According to r²SCAN, Ge at the Σ3 (111)[1-10] symmetric tilt grain boundary of bcc Mo (most stable site, one solute atom per 0.69 nm²) has a shortest Ge-Mo distance from the solute of 2.46 Å, a net Bader charge of the Ge solute of -0.75 e and a Ge solute Voronoi volume of 15.2 Å³.